Calculated properties

Mg2Hg (Pnma), neutral Hg interstitial, 24-atom cell, Mg-rich
functional: PBEsol
formation energy: 2.15 eV

Al3V3N8 (Pm), neutral N vacancy (site 5 of 8), 28-atom cell, from the pure elements
functional: PBEsol
formation energy: 2.64 eV

Sn2Ge5Si5 (P1), neutral Sn-on-Si antisite (site 1 of 5), 36-atom cell, from the pure elements
functional: PBE
remark: doubtful: it includes the strain energy of another functional's geometry
formation energy: 0.11 eV

HfGeSi₂O₈ (Pmm2), neutral O-site vacancy (site 4 of 8), relative to the pure elements, supercell of 24 atoms
functional: MACE-MPA-0 (machine-learned potential)
formation energy: 4.63 eV